crystal	space group	functional	remark	result
SrGa₄O₇ (100) [C2/c]/CaSe (100) [Fm3̄m] heterostructure	-	r2SCAN+rVV10 with HSE06 band edges	-	valence band lineup (SrGa₄O₇ measured from CaSe) -1.92 eV; conduction band lineup (SrGa₄O₇ measured from CaSe) -0.396 eV
GeSb₂Te₄ (0001) [R3̄m]/BaF₂ (111) [Fm3̄m] heterostructure	-	r2SCAN+rVV10 with HSE06 band edges	-	valence band lineup (GeSb₂Te₄ measured from BaF₂) 4.26 eV; conduction band lineup (GeSb₂Te₄ measured from BaF₂) -4.35 eV
Fm-3m NbN(100) on Pnma AlO2H(100)	-	r2SCAN+rVV10	-	shortest interatomic distance across the interface 1.64 Å; interface dipole barrier 0.408 eV
Cu₂GeSe₃ (010) [Cc] with a NbRu (110) [P4/mmm] overlayer	-	r2SCAN+rVV10	-	shortest interatomic distance across the interface 2.44 Å; interface dipole barrier -0.205 eV
Dy₂O₃ (110) [Ia3̄] with a TaO₂ (100) [P4₂/mnm] overlayer	-	r2SCAN+rVV10	this method failed a lab check: work of separation	work of separation W_sep 1.32 J/m²
PrAlO₃ (101̄1) [R3̄c] with a BaSiO₃ (001) [P2₁2₁2₁] overlayer	-	r2SCAN+rVV10	-	work of separation W_sep 1.17 J/m²; shortest interatomic distance across the interface 2.39 Å; interface dipole barrier -0.599 eV
Si₀.₂₅Ge₀.₇₅/Si interface on a (001) Si₀.₂₅Ge₀.₇₅ substrate	-	HSE06 + spin-orbit coupling	-	conduction band lineup (Si measured from Si₀.₂₅Ge₀.₇₅) -0.693 eV; valence band lineup (Si₀.₂₅Ge₀.₇₅ measured from Si) 0.395 eV; calculated band gap of Si₀.₂₅Ge₀.₇₅ 0.925 eV; calculated band gap of Si 0.627 eV
NaH (100) [Fm3̄m]/Ge (110) [Fd3̄m] heterostructure, fit 2	-	r2SCAN+rVV10 with HSE06 band edges	-	valence band lineup (NaH measured from Ge) -1.95 eV; conduction band lineup (NaH measured from Ge) 2.27 eV
P4/mmm MnPt(110) on Pnma TiSi(001)	-	r2SCAN+rVV10	-	work of separation W_sep 3.18 J/m²; shortest interatomic distance across the interface 2.30 Å; work function difference (MnPt minus TiSi) 0.681 eV
BaTiO₃ (110) [P4mm] with a NdScO₃ (100) [Pnma] overlayer	-	r2SCAN+rVV10	-	work of separation W_sep 2.83 J/m²; shortest interatomic distance across the interface 1.97 Å; interface dipole barrier -0.0136 eV
R-3c RhF3(01-12) on Pnma LaBO3(101)	-	r2SCAN+rVV10 with HSE06 band edges	-	valence band lineup (RhF₃ measured from LaBO₃) 0.237 eV; conduction band lineup (RhF₃ measured from LaBO₃) -3.29 eV
Hf₃Si₂ (hafnium silicide)	P4/mbm, tetragonal	DFT-r2SCAN	-	volume 17.9 Å^3/atom
KBr (110) [Fm3̄m] with a BaO (100) [Fm3̄m] overlayer	-	r2SCAN+rVV10	-	work of separation W_sep 0.309 J/m²; shortest interatomic distance across the interface 2.84 Å; interface dipole barrier -0.562 eV
GaS/Sb₂Te₃ bilayer	-	HSE06 with r2SCAN's spin-orbit shift	-	calculated band gap of Sb₂Te₃ 0.718 eV; calculated band gap of GaS 3.30 eV
Pnma LaInO3(110) on P-3m1 BaMg2As2(0001)	-	r2SCAN+rVV10 with HSE06 band edges	-	valence band lineup (LaInO₃ measured from BaMg₂As₂) -2.31 eV; conduction band lineup (LaInO₃ measured from BaMg₂As₂) 0.462 eV
TiO₂ (101) [P4₂/mnm] with an IrO₂ (101) [P4₂/mnm] overlayer	-	r2SCAN+rVV10	-	shortest interatomic distance across the interface 1.97 Å; interface dipole barrier -0.308 eV
amorphous Al0.6Ge0.4O1.7 on GaN	-	DFT-r2SCAN	a learned potential made the glass	gate dielectric density 3.27 g/cm^3; relative permittivity of the insulating film at optical frequencies 2.61
I4/mmm Sr3Ti2O7(001) on P-4m2 InGaP2(100) [zincblende (110)]	-	r2SCAN+rVV10 with HSE06 band edges	-	valence band lineup (Sr₃Ti₂O₇ measured from InGaP₂) -1.75 eV; conduction band lineup (Sr₃Ti₂O₇ measured from InGaP₂) -0.0803 eV
NdMg₂ (110) [Fd3̄m] with a Li (110) [Im3̄m] overlayer	-	r2SCAN+rVV10	-	work of separation W_sep 1.36 J/m²; shortest interatomic distance across the interface 3.03 Å; work function difference (Li minus NdMg₂) -0.0553 eV
Ba₃V₂O₈ (0001) [R3̄m] with a Zr (0001) [P6₃/mmc] overlayer	-	r2SCAN+rVV10	this method failed a lab check: work of separation	work of separation W_sep 1.23 J/m²
amorphous Ta0.9Nb0.1O2.5 on GaN	-	DFT-r2SCAN	a learned potential made the glass	gate dielectric density 6.32 g/cm^3; relative permittivity of the insulating film at optical frequencies 3.93
Zn₂SnO₄ (100) [Imma] [spinel (110)] with a GaN (110) [F4̄3m] overlayer	-	r2SCAN+rVV10	-	work of separation W_sep 1.98 J/m²; shortest interatomic distance across the interface 1.86 Å; interface dipole barrier -0.669 eV
La₃Co/HfO₂	-	DFT-r2SCAN	a learned potential made the glass; this method failed a lab check: effective work function on HfO₂	EWF 3.22 eV
F-43m GaAs(110) on P2/c YTaO4(001)	-	r2SCAN+rVV10	-	work of separation W_sep 0.574 J/m²; shortest interatomic distance across the interface 1.93 Å; interface dipole barrier 0.546 eV
Mg-ended cubic perovskite-type KMgF₃ (001)–Cu (111) interface	-	r2SCAN+rVV10	this method failed a lab check: a work of adhesion's change between two substrates	work of separation W_sep 0.490 J/m²; min(W_sep, 2γ_metal) 0.489 J/m²; Young contact angle θY 137 deg
RbPrSe₂ (101̄1) [R3̄m] with a Ta₅Si₃ (110) [I4/mcm] overlayer	-	r2SCAN+rVV10	-	shortest interatomic distance across the interface 2.65 Å; interface dipole barrier 1.72 eV
CdS₀.₈₁₂₅Se₀.₁₈₇₅/Hg₀.₄₃₇₅Zn₀.₅₆₂₅S₀.₇₅Se₀.₂₅ interface on a (001) Zn₀.₁₂₅Mg₀.₈₇₅Se substrate	-	HSE06 + spin-orbit coupling	-	conduction band lineup (Hg₀.₄₃₇₅Zn₀.₅₆₂₅S₀.₇₅Se₀.₂₅ measured from CdS₀.₈₁₂₅Se₀.₁₈₇₅) -0.176 eV; valence band lineup (CdS₀.₈₁₂₅Se₀.₁₈₇₅ measured from Hg₀.₄₃₇₅Zn₀.₅₆₂₅S₀.₇₅Se₀.₂₅) -0.449 eV; calculated band gap of CdS₀.₈₁₂₅Se₀.₁₈₇₅ 1.91 eV; calculated band gap of Hg₀.₄₃₇₅Zn₀.₅₆₂₅S₀.₇₅Se₀.₂₅ 1.28 eV
Ba₂Bi₂O₅ (100) [P2₁/c]/ZrSe₃ (101) [P2₁/m] heterostructure	-	r2SCAN+rVV10 with HSE06 band edges	-	valence band lineup (Ba₂Bi₂O₅ measured from ZrSe₃) -1.86 eV; conduction band lineup (Ba₂Bi₂O₅ measured from ZrSe₃) -0.0756 eV
HfO₂ (210) (polar orthorhombic hafnia type)–Ir (001) interface	-	r2SCAN+rVV10	-	metal–substrate distance 2.08 Å
CdS (110) [F4̄3m]/ZrO₂ (110) [Fm3̄m] heterostructure	-	r2SCAN+rVV10 with HSE06 band edges	-	valence band lineup (CdS measured from ZrO₂) 1.33 eV; conduction band lineup (CdS measured from ZrO₂) -1.56 eV
CrB (111) [Cmcm] with a VB (111) [Cmcm] overlayer	-	r2SCAN+rVV10	-	work of separation W_sep 7.11 J/m²; shortest interatomic distance across the interface 1.77 Å; work function difference (VB minus CrB) -0.477 eV
ZnSiAs₂ (110) [I4̄2d] with a SnTe (110) [Fm3̄m] overlayer	-	r2SCAN+rVV10	-	work of separation W_sep 0.496 J/m²; shortest interatomic distance across the interface 2.66 Å; interface dipole barrier -0.410 eV